Computed values

[ωB97X-D3(BJ)] gaseous GeEt3Cl⁻, doublet, anion of: chlorotriethylgermane (remark: the ion is at best metastable): highest Hirshfeld spin population on one ethyl ligand = 0.17, Hirshfeld spin population on the Cl atom = 0.16